Simulation summary

Hole carriers in TiO2-II (Pbcn) was studied in HSE06+SOC, where its thermopower at 900 K for a doping level of 1e+18 cm⁻³ equals 821 μV/K, its thermopower at 900 K for a doping level of 1e+19 cm⁻³ equals 623 μV/K, its thermopower at 900 K for a doping level of 1e+20 cm⁻³ equals 426 μV/K and its thermopower at 900 K for a doping level of 1e+21 cm⁻³ equals 242 μV/K.
Mobile electrons in Cd4TeSe3 (Pmm2) was studied in HSE06+SOC, where its thermopower at 900 K for a doping level of 1e+18 cm⁻³ equals -359 μV/K and its thermopower at 900 K for a doping level of 1e+19 cm⁻³ equals -177 μV/K.